Relaxed structures from a DFT study of an adatom of Pt on free-standing monolayer GaS

They can include metastable forms and reference structures, such as a clean host or a free molecule. Learned potentials proposed many of the starting structures, and made any amorphous part.

A slab (Ga72PtS72, charge +2), relaxed in HSE06:
145
Lattice="21.5908 0 0 -10.7954 18.6982 0 0 0 21" pbc="T T F"
S -1.799 5.239 7.749
S -0.007 2.091 7.753
S 3.615 2.071 7.801
S 7.2 2.077 7.805
S 10.793 2.077 7.805
S 14.377 2.071 7.8
S 18 2.091 7.752
S 1.806 5.21 7.797
S 5.403 5.195 7.803
S 8.996 5.193 7.805
S 12.589 5.195 7.803
S 16.187 5.21 7.796
S -3.603 8.332 7.791
S 0.006 8.332 7.791
S 3.602 8.312 7.803
S 7.199 8.308 7.81
S 10.794 8.308 7.81
S 14.391 8.312 7.802
S -5.404 11.435 7.808
S -1.799 11.437 7.803
S 1.807 11.435 7.809
S 5.402 11.425 7.817
S 8.996 11.418 7.814
S 12.592 11.425 7.815
S -7.203 14.542 7.817
S -3.6 14.545 7.807
S 0.002 14.545 7.807
S 3.605 14.542 7.818
S -8.976 17.644 7.789
S 5.378 17.644 7.789
S 8.996 17.636 7.836
S -5.392 17.656 7.806
S -1.799 17.66 7.804
S 1.793 17.656 7.806
S 7.221 14.547 7.891
S 10.772 14.547 7.89
Ga 0.025 0.004 8.76
Ga 17.967 0.005 8.759
Ga 1.805 3.12 8.772
Ga 16.188 3.12 8.771
Ga -1.799 3.176 8.776
Ga -3.6 6.268 8.842
Ga 0.002 6.268 8.842
Ga 7.206 0.001 8.872
Ga 10.786 0.001 8.872
Ga 5.422 3.128 8.869
Ga 8.996 3.121 8.873
Ga 12.571 3.128 8.869
Ga 3.621 6.247 8.868
Ga 7.206 6.235 8.875
Ga 10.787 6.235 8.874
Ga 14.372 6.247 8.867
Ga 5.403 9.343 8.877
Ga 8.996 9.337 8.881
Ga 12.59 9.343 8.876
Ga -5.406 9.362 8.869
Ga -1.799 9.366 8.864
Ga 1.809 9.362 8.87
Ga 7.201 12.427 8.896
Ga 10.792 12.426 8.895
Ga -3.599 12.469 8.874
Ga 0.001 12.469 8.874
Ga 3.602 12.46 8.885
Ga 14.391 12.46 8.884
Ga -8.982 15.569 8.89
Ga -5.391 15.575 8.876
Ga -1.799 15.581 8.873
Ga 1.794 15.575 8.877
Ga 5.384 15.57 8.89
Ga -7.174 18.69 8.863
Ga 3.575 18.691 8.863
Ga 8.997 15.582 8.968
Ga 0.221 0.091 11.209
Ga 17.77 0.092 11.208
Ga 1.969 3.201 11.24
Ga 16.024 3.2 11.24
Ga -1.799 3.29 11.222
Ga 7.21 0 11.335
Ga 10.782 0 11.335
Ga 5.438 3.133 11.335
Ga 8.996 3.122 11.338
Ga 12.555 3.133 11.335
Ga 3.627 6.248 11.334
Ga 7.207 6.232 11.339
Ga 10.786 6.232 11.339
Ga 14.366 6.247 11.333
Ga -3.607 6.28 11.304
Ga 0.009 6.28 11.304
Ga 5.396 9.327 11.342
Ga 8.996 9.325 11.347
Ga 12.598 9.327 11.341
Ga -5.405 9.362 11.331
Ga -1.799 9.363 11.328
Ga 1.807 9.362 11.332
Ga -3.597 12.466 11.337
Ga -0.001 12.466 11.337
Ga 3.599 12.457 11.349
Ga 14.394 12.457 11.348
Ga -8.976 15.56 11.348
Ga -5.387 15.573 11.339
Ga -1.799 15.579 11.336
Ga 1.789 15.573 11.34
Ga 5.378 15.561 11.348
Ga -7.15 18.692 11.329
Ga 3.55 18.692 11.329
Ga 7.186 12.383 11.356
Ga 10.808 12.382 11.355
Ga 8.998 15.471 11.447
S -0.154 2.108 12.443
S 3.596 2.08 12.4
S 7.2 2.075 12.411
S 10.793 2.075 12.411
S 14.396 2.08 12.4
S 18.145 2.11 12.443
S 1.785 5.178 12.385
S 5.4 5.192 12.412
S 8.996 5.189 12.412
S 12.593 5.192 12.411
S 16.208 5.177 12.384
S -1.799 5.264 12.386
S -3.605 8.321 12.396
S 0.007 8.321 12.396
S 3.588 8.298 12.413
S 7.194 8.297 12.414
S 10.799 8.297 12.413
S 14.405 8.298 12.412
S -5.396 11.428 12.408
S -1.799 11.427 12.404
S 1.798 11.429 12.409
S 5.38 11.393 12.426
S 8.997 11.392 12.436
S 12.614 11.392 12.426
S -7.189 14.545 12.419
S -3.595 14.543 12.408
S -0.003 14.543 12.408
S 3.591 14.545 12.419
S 7.146 14.469 12.428
S 10.848 14.467 12.427
S -8.984 17.678 12.416
S -5.388 17.66 12.409
S -1.799 17.659 12.408
S 1.789 17.66 12.41
S 5.384 17.679 12.416
Pt 19.79 0.374 12.758
S 8.997 17.016 13.251

A slab (Ga72PtS72, charge +1, net moment 1 μB), relaxed in HSE06:
145
Lattice="21.5908 0 0 -10.7954 18.6982 0 0 0 21" pbc="T T F"
S -5.388 11.417 7.846
S -7.178 14.524 7.847
S -8.942 17.628 7.832
S -5.372 17.652 7.847
S -1.786 17.656 7.846
S 3.594 2.085 7.897
S 7.195 2.083 7.86
S 10.795 2.082 7.859
S 14.395 2.086 7.885
S -1.806 5.173 7.946
S 1.793 5.179 7.941
S 5.395 5.194 7.872
S 8.991 5.199 7.858
S 12.588 5.198 7.863
S 16.187 5.189 7.885
S -3.595 8.303 7.867
S 0.002 8.295 7.889
S 3.596 8.308 7.873
S 7.193 8.313 7.869
S 10.789 8.312 7.858
S 14.39 8.308 7.859
S -1.788 11.416 7.866
S 1.807 11.422 7.877
S 5.399 11.43 7.873
S 8.995 11.429 7.872
S 12.589 11.426 7.86
S -3.582 14.534 7.853
S 0.015 14.539 7.866
S 3.613 14.549 7.889
S 10.787 14.544 7.897
S 7.207 14.557 7.941
S 1.807 17.66 7.868
S 5.413 17.675 7.946
S -0.012 2.092 7.963
S 17.998 2.074 7.996
S 8.978 17.663 7.963
Ga -10.738 18.665 8.823
Ga 7.224 0.003 8.915
Ga 10.797 0.004 8.922
Ga 5.417 3.127 8.944
Ga 8.999 3.124 8.924
Ga 12.583 3.127 8.935
Ga 7.201 6.236 8.933
Ga 10.789 6.237 8.926
Ga 14.379 6.238 8.935
Ga -1.8 9.345 8.942
Ga 1.802 9.347 8.946
Ga 5.397 9.349 8.938
Ga 8.995 9.345 8.933
Ga 12.589 9.342 8.924
Ga 16.19 9.345 8.922
Ga 10.796 12.444 8.944
Ga 14.405 12.441 8.915
Ga -3.591 12.454 8.921
Ga 0.006 12.462 8.935
Ga 3.602 12.464 8.946
Ga -8.967 15.543 8.913
Ga -5.376 15.569 8.913
Ga -1.786 15.581 8.921
Ga 1.803 15.585 8.942
Ga -7.149 18.692 8.913
Ga 14.368 0.018 8.958
Ga 1.818 3.11 8.991
Ga 16.156 3.138 8.988
Ga -0.009 6.242 8.985
Ga 3.617 6.245 8.952
Ga 17.964 6.247 8.958
Ga 7.196 12.443 8.952
Ga 5.385 15.585 8.985
Ga 9.011 15.569 8.991
Ga 17.972 0.006 9.054
Ga 19.777 3.131 9.054
Ga -10.441 18.494 11.263
Ga 7.241 0.002 11.376
Ga 10.781 0.005 11.385
Ga 14.311 0.02 11.416
Ga 5.43 3.127 11.408
Ga 8.999 3.127 11.386
Ga 12.566 3.133 11.398
Ga 16.12 3.158 11.449
Ga 7.203 6.236 11.397
Ga 10.784 6.239 11.389
Ga 14.365 6.249 11.398
Ga -0.015 6.265 11.442
Ga 3.629 6.264 11.41
Ga 17.933 6.294 11.416
Ga 5.398 9.349 11.401
Ga 8.996 9.342 11.397
Ga 12.587 9.342 11.386
Ga -1.805 9.357 11.406
Ga 1.802 9.356 11.409
Ga 16.181 9.359 11.385
Ga 7.185 12.423 11.41
Ga 10.802 12.432 11.408
Ga 14.414 12.426 11.376
Ga -3.591 12.456 11.383
Ga 0.002 12.465 11.396
Ga 3.594 12.46 11.409
Ga -8.922 15.483 11.374
Ga -5.361 15.561 11.375
Ga -1.787 15.58 11.383
Ga 1.789 15.583 11.406
Ga 5.362 15.579 11.442
Ga -7.074 18.683 11.374
Ga 17.856 0.008 11.522
Ga 1.889 3.148 11.464
Ga 19.717 3.23 11.522
Ga 9.014 15.489 11.464
S -3.58 14.532 12.449
S 3.647 2.044 12.493
S 7.213 2.072 12.46
S 10.779 2.079 12.458
S 14.34 2.092 12.497
S 17.919 2.12 12.537
S 1.826 5.234 12.483
S 5.408 5.197 12.477
S 8.994 5.196 12.461
S 12.573 5.206 12.465
S 16.154 5.234 12.497
S -1.866 5.313 12.522
S 0 8.336 12.49
S 3.604 8.324 12.483
S 7.197 8.31 12.464
S 10.792 8.311 12.461
S 14.384 8.324 12.458
S -3.622 8.354 12.479
S -5.389 11.423 12.459
S -1.798 11.432 12.463
S 1.796 11.429 12.472
S 5.388 11.415 12.483
S 8.999 11.416 12.477
S 12.608 11.416 12.46
S -7.144 14.493 12.455
S -0.004 14.539 12.463
S 3.577 14.53 12.49
S 7.176 14.5 12.483
S 10.848 14.518 12.493
S -8.792 17.542 12.492
S -5.328 17.639 12.455
S -1.791 17.654 12.459
S 1.75 17.658 12.479
S 5.261 17.658 12.522
S 0.002 2.495 12.747
S 8.636 17.449 12.747
Pt 20.725 0.5 13.168

A slab (Ga72PtS72, charge +1, net moment 1 μB), relaxed in HSE06:
145
Lattice="21.5908 0 0 -10.7954 18.6982 0 0 0 21" pbc="T T F"
S -0.002 2.086 7.775
S 3.605 2.069 7.782
S 7.198 2.072 7.779
S 10.794 2.072 7.778
S 14.387 2.068 7.781
S 17.995 2.087 7.774
S -1.798 5.215 7.76
S 1.803 5.203 7.77
S 5.4 5.19 7.772
S 8.996 5.188 7.773
S 12.592 5.19 7.771
S 16.19 5.203 7.769
S -3.601 8.323 7.772
S 0.003 8.323 7.772
S 3.601 8.312 7.772
S 7.198 8.306 7.778
S 10.795 8.306 7.777
S 14.392 8.312 7.771
S -5.404 11.434 7.786
S -1.799 11.434 7.781
S 1.806 11.435 7.786
S 5.402 11.429 7.787
S 8.996 11.42 7.786
S 12.592 11.428 7.786
S -7.208 14.543 7.804
S -3.601 14.544 7.787
S 0.003 14.544 7.787
S 3.61 14.544 7.805
S -8.985 17.644 7.789
S 5.386 17.644 7.787
S -5.397 17.654 7.79
S -1.8 17.656 7.783
S 1.798 17.654 7.79
S 7.23 14.556 7.896
S 10.763 14.556 7.895
S 8.996 17.647 7.87
Ga 0.032 0.009 8.809
Ga 7.202 -0.002 8.85
Ga 10.79 -0.002 8.849
Ga 17.959 0.01 8.807
Ga 1.812 3.128 8.805
Ga 5.41 3.12 8.843
Ga 8.996 3.115 8.843
Ga 12.582 3.12 8.842
Ga 16.18 3.128 8.802
Ga -1.798 3.151 8.813
Ga 3.612 6.24 8.837
Ga 7.202 6.229 8.841
Ga 10.791 6.229 8.84
Ga 14.381 6.24 8.836
Ga -3.603 6.253 8.831
Ga 0.006 6.253 8.832
Ga 5.401 9.344 8.844
Ga 8.996 9.338 8.849
Ga 12.592 9.344 8.843
Ga -1.799 9.359 8.841
Ga 1.807 9.356 8.842
Ga 16.186 9.355 8.842
Ga 7.201 12.428 8.877
Ga 10.792 12.428 8.876
Ga -3.599 12.467 8.851
Ga 0.001 12.467 8.851
Ga 3.605 12.46 8.863
Ga 14.388 12.46 8.862
Ga -8.986 15.575 8.89
Ga -5.396 15.576 8.859
Ga -1.799 15.58 8.852
Ga 1.798 15.576 8.859
Ga 5.388 15.576 8.891
Ga -7.183 18.693 8.854
Ga 3.585 18.693 8.853
Ga 8.997 15.597 9.005
Ga 7.206 -0.001 11.311
Ga 10.785 -0.001 11.311
Ga 0.19 0.081 11.259
Ga 17.8 0.082 11.258
Ga 5.419 3.122 11.307
Ga 8.996 3.116 11.306
Ga 12.574 3.122 11.306
Ga -1.798 3.245 11.264
Ga 1.888 3.171 11.267
Ga 16.103 3.169 11.264
Ga 3.616 6.242 11.3
Ga 7.202 6.224 11.303
Ga 10.791 6.224 11.303
Ga 14.378 6.241 11.299
Ga -3.61 6.267 11.293
Ga 0.013 6.269 11.294
Ga 5.394 9.327 11.307
Ga 8.996 9.324 11.313
Ga 12.6 9.326 11.307
Ga -5.404 9.356 11.304
Ga -1.799 9.359 11.304
Ga 1.806 9.357 11.305
Ga 7.183 12.384 11.332
Ga 10.81 12.382 11.331
Ga -3.597 12.465 11.313
Ga -0.001 12.464 11.313
Ga 3.6 12.453 11.326
Ga 14.393 12.453 11.325
Ga -8.981 15.558 11.348
Ga -5.39 15.573 11.321
Ga -1.799 15.579 11.314
Ga 1.791 15.573 11.321
Ga 5.384 15.56 11.348
Ga -7.162 18.692 11.319
Ga 3.563 18.691 11.319
Ga 8.998 15.499 11.488
S 3.603 2.081 12.378
S 7.2 2.075 12.378
S 10.793 2.075 12.378
S 14.389 2.08 12.376
S -0.021 2.191 12.422
S 18.015 2.194 12.424
S 1.803 5.205 12.368
S 5.4 5.191 12.374
S 8.997 5.187 12.374
S 12.593 5.191 12.373
S 16.19 5.202 12.366
S -1.798 5.264 12.376
S -3.604 8.324 12.371
S 0.006 8.325 12.371
S 3.593 8.3 12.377
S 7.194 8.292 12.375
S 10.8 8.292 12.374
S 14.401 8.299 12.376
S -5.394 11.424 12.381
S -1.799 11.426 12.378
S 1.796 11.425 12.382
S 5.377 11.383 12.399
S 8.997 11.383 12.406
S 12.616 11.382 12.398
S 7.139 14.443 12.414
S 10.855 14.44 12.414
S -7.182 14.534 12.401
S -3.593 14.539 12.385
S -0.005 14.539 12.385
S 3.584 14.535 12.401
S -8.969 17.663 12.419
S -5.384 17.657 12.389
S -1.799 17.657 12.383
S 1.784 17.657 12.388
S 5.37 17.665 12.42
Pt 19.789 0.42 12.677
S 9.002 17.043 13.24

A slab (Ga72PtS72), relaxed in HSE06:
145
Lattice="21.5908 0 0 -10.7954 18.6982 0 0 0 21" pbc="T T F"
S 8.908 17.606 7.902
S 10.791 2.078 8.012
S 14.398 2.08 8.005
S 8.998 5.191 8.018
S 12.599 5.194 8.004
S 16.199 5.19 8.015
S -3.59 8.304 8.016
S 0.001 8.283 8.049
S 3.591 8.288 8.027
S 7.197 8.3 8.012
S 10.801 8.306 8.003
S 14.4 8.309 8.012
S -5.394 11.429 8.013
S -1.805 11.418 8.029
S 1.788 11.407 8.018
S 5.385 11.406 7.994
S 9.003 11.422 8.002
S 12.597 11.426 8.009
S -0.018 14.537 8.017
S 3.577 14.527 7.996
S 7.172 14.512 7.984
S -3.617 14.551 8.043
S 5.363 17.649 7.987
S -1.818 17.658 8.025
S 1.78 17.653 7.994
S 0.012 2.089 8.102
S 7.184 2.082 8.05
S 18.014 2.089 8.064
S 1.801 5.144 8.145
S -1.786 5.164 8.116
S 5.397 5.175 8.052
S -7.213 14.562 8.112
S 10.818 14.551 8.06
S -8.976 17.659 8.094
S -5.437 17.682 8.141
S 3.576 2.061 8.217
Ga 10.704 18.638 8.916
Ga 8.963 15.555 9.044
Ga 7.161 18.679 9.046
Ga 7.209 0.014 9.13
Ga 10.786 -0.001 9.075
Ga 14.367 -0.001 9.06
Ga 8.999 3.118 9.092
Ga 12.594 3.118 9.071
Ga 16.184 3.121 9.094
Ga 3.619 6.23 9.133
Ga 7.203 6.228 9.093
Ga 10.801 6.231 9.074
Ga 14.397 6.23 9.076
Ga 17.98 6.238 9.102
Ga -5.391 9.348 9.077
Ga -1.798 9.34 9.098
Ga 1.799 9.334 9.101
Ga 5.395 9.335 9.075
Ga 9.001 9.341 9.068
Ga 12.597 9.346 9.074
Ga 3.591 12.449 9.067
Ga 7.186 12.436 9.057
Ga 10.799 12.449 9.089
Ga 14.396 12.444 9.096
Ga -3.602 12.466 9.095
Ga -0.005 12.459 9.085
Ga -1.808 15.583 9.097
Ga 1.785 15.578 9.067
Ga 5.377 15.566 9.05
Ga 5.423 3.127 9.174
Ga 19.801 3.092 9.196
Ga 0.01 6.231 9.167
Ga -5.39 15.585 9.16
Ga 12.582 15.597 9.188
Ga 1.784 3.099 9.293
Ga -7.216 18.688 9.29
Ga 10.442 18.489 11.343
Ga 10.809 -0.001 11.536
Ga 14.358 0 11.52
Ga 12.601 3.121 11.532
Ga 10.808 6.236 11.535
Ga 14.395 6.231 11.539
Ga -5.391 9.349 11.54
Ga 9.006 9.347 11.53
Ga 12.596 9.346 11.536
Ga 5.408 9.356 11.537
Ga 7.183 12.428 11.517
Ga 10.797 12.45 11.549
Ga 14.412 12.42 11.549
Ga 0.003 12.463 11.545
Ga 3.596 12.456 11.529
Ga 8.931 15.505 11.51
Ga 1.792 15.578 11.529
Ga 5.369 15.561 11.512
Ga 7.1 18.675 11.512
Ga 7.264 0.013 11.584
Ga 9.022 3.125 11.555
Ga 16.183 3.12 11.554
Ga 5.465 3.152 11.632
Ga 7.221 6.246 11.555
Ga 0.021 6.257 11.623
Ga 3.647 6.279 11.587
Ga 17.967 6.265 11.555
Ga -1.797 9.351 11.561
Ga 1.807 9.353 11.564
Ga -3.593 12.462 11.558
Ga -5.363 15.583 11.615
Ga -1.789 15.581 11.561
Ga -1.791 3.134 11.676
Ga -8.975 15.578 11.668
Ga 1.777 3.144 11.768
Ga -7.186 18.661 11.765
S 17.955 2.038 12.622
S 10.82 2.076 12.606
S 14.385 2.069 12.602
S 9.023 5.205 12.614
S 12.6 5.194 12.603
S 16.184 5.195 12.62
S -1.844 5.26 12.64
S -3.607 8.329 12.628
S 7.212 8.327 12.606
S 10.802 8.31 12.601
S 14.396 8.309 12.598
S 3.625 8.357 12.637
S -5.383 11.406 12.625
S -1.792 11.429 12.618
S 1.804 11.435 12.612
S 5.394 11.424 12.602
S 8.989 11.418 12.598
S 12.594 11.413 12.616
S -7.159 14.466 12.628
S -3.565 14.523 12.648
S 0.012 14.537 12.611
S 3.587 14.533 12.591
S 7.15 14.493 12.585
S 10.747 14.525 12.615
S 8.805 17.546 12.628
S 5.335 17.637 12.586
S -1.744 17.653 12.634
S 1.798 17.651 12.603
S 3.693 2.127 12.723
S 7.265 2.088 12.665
S 5.445 5.241 12.666
S 1.869 5.309 12.686
S 0.003 8.346 12.651
S -5.262 17.657 12.679
Pt 1.012 0.579 13.013
S -0.05 2.58 13.098
S -8.581 17.358 13.098

A slab (Ga72PtS72), relaxed in HSE06:
145
Lattice="21.5908 0 0 -10.7954 18.6982 0 0 0 21" pbc="T T F"
S -8.916 17.607 7.902
S 7.187 2.081 8.001
S 10.795 2.078 8.009
S 5.386 5.19 8.011
S 8.987 5.195 8
S 12.588 5.191 8.015
S -3.597 8.289 8.023
S -0.007 8.284 8.044
S 3.585 8.305 8.013
S 7.185 8.31 8.009
S 10.784 8.308 8
S 14.387 8.301 8.009
S -5.392 11.407 7.991
S -1.794 11.408 8.014
S 1.8 11.42 8.025
S 5.389 11.431 8.012
S 8.988 11.429 8.011
S 12.581 11.423 8.001
S -7.181 14.514 7.985
S -3.584 14.528 7.992
S 0.013 14.538 8.014
S 3.612 14.553 8.044
S -5.37 17.65 7.985
S -1.785 17.654 7.991
S 1.813 17.659 8.024
S -0.019 2.089 8.103
S 3.57 2.088 8.063
S 14.402 2.081 8.051
S -1.808 5.143 8.143
S 1.78 5.164 8.113
S 16.188 5.175 8.051
S 7.207 14.564 8.113
S 10.766 14.552 8.063
S 5.432 17.682 8.143
S 8.971 17.66 8.102
S 18.009 2.061 8.217
Ga -10.709 18.641 8.921
Ga -8.97 15.557 9.045
Ga -5.383 15.566 9.048
Ga -7.169 18.678 9.045
Ga 7.218 0.001 9.056
Ga 10.799 -0.001 9.072
Ga 14.376 0.014 9.131
Ga 5.401 3.122 9.09
Ga 8.991 3.119 9.067
Ga 12.586 3.119 9.09
Ga 3.605 6.239 9.098
Ga 7.189 6.231 9.072
Ga 10.785 6.232 9.07
Ga 14.382 6.229 9.09
Ga 17.966 6.231 9.131
Ga -1.805 9.335 9.096
Ga 1.792 9.341 9.094
Ga 5.385 9.35 9.075
Ga 8.988 9.347 9.072
Ga 12.584 9.342 9.066
Ga 16.19 9.336 9.072
Ga 7.189 12.446 9.098
Ga 10.787 12.45 9.09
Ga 14.398 12.437 9.056
Ga -3.597 12.45 9.063
Ga -0.001 12.459 9.081
Ga 3.597 12.466 9.094
Ga -1.791 15.578 9.063
Ga 1.803 15.584 9.096
Ga 1.784 3.093 9.194
Ga 16.163 3.127 9.174
Ga -0.015 6.231 9.163
Ga 5.385 15.586 9.163
Ga 9.003 15.596 9.194
Ga -1.792 3.1 9.293
Ga 7.21 18.69 9.293
Ga -10.446 18.489 11.347
Ga 7.228 0.001 11.515
Ga 10.776 0 11.533
Ga 8.984 3.121 11.528
Ga 7.19 6.231 11.534
Ga 10.778 6.236 11.531
Ga 5.385 9.35 11.537
Ga 8.988 9.346 11.534
Ga 12.579 9.347 11.528
Ga 16.178 9.356 11.533
Ga 14.402 12.428 11.515
Ga -3.601 12.456 11.525
Ga -0.008 12.464 11.541
Ga -8.936 15.506 11.511
Ga -5.374 15.562 11.51
Ga -1.798 15.579 11.525
Ga -7.107 18.674 11.511
Ga 14.321 0.013 11.585
Ga 5.402 3.12 11.551
Ga 12.562 3.126 11.552
Ga 16.12 3.152 11.632
Ga 14.364 6.246 11.552
Ga -0.027 6.257 11.619
Ga 3.618 6.266 11.551
Ga 17.939 6.28 11.585
Ga -1.813 9.354 11.559
Ga 1.791 9.352 11.557
Ga 7.172 12.422 11.551
Ga 10.788 12.45 11.551
Ga 3.586 12.461 11.557
Ga 1.783 15.582 11.559
Ga 5.358 15.583 11.619
Ga 1.785 3.136 11.674
Ga 8.967 15.575 11.674
Ga -1.785 3.144 11.768
Ga 7.176 18.662 11.768
S 3.63 2.039 12.619
S 7.2 2.07 12.598
S 10.764 2.077 12.603
S 5.401 5.195 12.616
S 8.985 5.194 12.599
S 12.562 5.206 12.612
S 1.838 5.263 12.636
S -0.009 8.347 12.647
S 3.601 8.33 12.624
S 7.188 8.309 12.596
S 10.783 8.31 12.599
S 14.373 8.328 12.603
S -3.631 8.358 12.633
S -5.399 11.425 12.599
S -1.809 11.436 12.608
S 1.785 11.428 12.615
S 5.376 11.405 12.624
S 8.991 11.413 12.616
S 12.597 11.418 12.598
S -7.155 14.494 12.583
S -3.592 14.533 12.588
S -0.018 14.538 12.608
S 3.557 14.523 12.647
S 7.152 14.465 12.635
S 10.839 14.525 12.619
S -8.81 17.545 12.631
S -5.34 17.638 12.583
S -1.804 17.651 12.599
S 1.736 17.654 12.633
S 14.32 2.089 12.664
S 17.892 2.129 12.726
S 16.14 5.243 12.663
S -1.875 5.31 12.683
S 5.254 17.657 12.683
Pt 20.575 0.579 13.015
S 0.043 2.582 13.098
S 8.575 17.358 13.098

A slab (Ga72PtS72), relaxed in HSE06:
145
Lattice="21.5908 0 0 -10.7954 18.6982 0 0 0 21" pbc="T T F"
S -8.908 17.608 7.903
S 7.194 2.085 8.012
S 10.799 2.082 8.019
S 5.393 5.194 8.022
S 8.992 5.199 8.013
S 12.592 5.196 8.025
S -3.591 8.295 8.032
S 3.591 8.31 8.025
S 7.191 8.314 8.024
S 10.789 8.312 8.014
S 14.392 8.305 8.019
S -5.386 11.411 8.003
S -1.788 11.413 8.027
S 1.806 11.423 8.039
S 5.395 11.434 8.025
S 8.993 11.431 8.023
S 12.587 11.426 8.012
S -7.174 14.516 7.995
S -3.577 14.531 8.005
S 0.018 14.54 8.027
S -5.363 17.653 7.994
S -1.78 17.657 8.002
S 1.817 17.661 8.032
S -0.012 2.093 8.103
S 3.578 2.092 8.069
S 14.405 2.085 8.055
S -1.801 5.149 8.144
S 1.788 5.17 8.119
S 16.193 5.181 8.055
S -0.001 8.289 8.054
S 3.617 14.554 8.054
S 7.212 14.565 8.12
S 10.773 14.554 8.07
S 5.436 17.684 8.145
S 8.977 17.662 8.105
S 18.014 2.065 8.218
Ga -10.701 18.644 8.919
Ga 7.225 0.004 9.067
Ga 10.805 0.003 9.082
Ga 14.382 0.017 9.135
Ga 5.407 3.125 9.1
Ga 8.997 3.122 9.079
Ga 12.592 3.122 9.098
Ga 3.612 6.243 9.109
Ga 7.194 6.234 9.086
Ga 10.79 6.236 9.083
Ga 14.388 6.232 9.098
Ga 17.971 6.235 9.135
Ga -1.799 9.339 9.107
Ga 1.798 9.344 9.106
Ga 12.59 9.346 9.079
Ga 16.196 9.34 9.082
Ga 5.391 9.353 9.089
Ga 8.994 9.351 9.086
Ga 7.195 12.449 9.109
Ga 14.404 12.44 9.067
Ga -3.591 12.454 9.077
Ga 0.005 12.463 9.095
Ga 3.603 12.469 9.107
Ga 10.792 12.453 9.101
Ga -8.964 15.562 9.051
Ga -5.376 15.57 9.059
Ga -1.785 15.581 9.077
Ga 1.808 15.587 9.107
Ga -7.163 18.681 9.051
Ga 1.79 3.097 9.196
Ga 16.168 3.131 9.176
Ga -0.01 6.236 9.169
Ga 5.391 15.589 9.17
Ga 9.009 15.599 9.198
Ga -1.786 3.105 9.293
Ga 7.214 18.692 9.294
Ga -10.435 18.491 11.346
Ga 7.233 0.005 11.527
Ga 10.782 0.004 11.543
Ga 8.99 3.124 11.54
Ga 7.195 6.234 11.548
Ga 10.784 6.239 11.544
Ga 8.994 9.35 11.549
Ga 12.585 9.35 11.541
Ga 16.183 9.36 11.544
Ga 14.408 12.432 11.527
Ga -3.595 12.46 11.539
Ga -8.932 15.51 11.518
Ga -5.369 15.565 11.52
Ga -1.793 15.582 11.538
Ga -7.102 18.678 11.517
Ga 14.327 0.016 11.589
Ga 5.407 3.124 11.56
Ga 12.569 3.129 11.561
Ga 16.126 3.155 11.633
Ga 14.37 6.249 11.561
Ga -0.022 6.261 11.625
Ga 3.624 6.269 11.562
Ga 17.945 6.283 11.589
Ga -1.807 9.357 11.57
Ga 1.797 9.355 11.569
Ga 5.391 9.353 11.551
Ga 7.178 12.425 11.563
Ga -0.003 12.467 11.556
Ga 3.592 12.465 11.57
Ga 10.794 12.454 11.562
Ga 1.788 15.585 11.57
Ga 5.363 15.587 11.626
Ga 1.79 3.139 11.675
Ga 8.972 15.579 11.676
Ga -1.779 3.15 11.767
Ga 7.178 18.664 11.768
S 3.633 2.042 12.625
S 7.205 2.074 12.609
S 10.771 2.08 12.613
S 5.406 5.198 12.628
S 8.991 5.197 12.612
S 12.57 5.208 12.622
S 1.843 5.264 12.641
S 3.606 8.332 12.637
S 7.194 8.312 12.61
S 10.79 8.313 12.613
S 14.379 8.33 12.613
S -3.625 8.359 12.641
S -5.394 11.428 12.611
S -1.804 11.438 12.621
S 1.791 11.432 12.629
S 5.382 11.409 12.637
S 8.997 11.417 12.629
S 12.602 11.422 12.61
S -7.151 14.498 12.593
S -3.587 14.537 12.601
S -0.012 14.542 12.621
S 7.158 14.47 12.642
S 10.844 14.531 12.626
S -8.805 17.549 12.639
S -5.336 17.642 12.592
S -1.798 17.656 12.611
S 1.743 17.658 12.641
S 14.328 2.092 12.668
S 17.9 2.131 12.724
S 16.148 5.244 12.668
S -1.869 5.313 12.687
S -0.003 8.349 12.657
S 3.563 14.527 12.657
S 5.259 17.661 12.688
Pt 20.576 0.586 13.003
S 0.048 2.585 13.096
S 8.58 17.364 13.097
